Computed values

At the DFT-PBEsol level, Na6Te5O (space group P31m) (remark: doubtful) shows a DOS near E$_{F}$ (about ±0.4 eV) of 0.328 states/eV per atom. At the DFT-PBE level, thiospinel nickel cobalt sulphide shows a DOS near E$_{F}$ (about ±0.4 eV) of 0.535 states/eV per atom.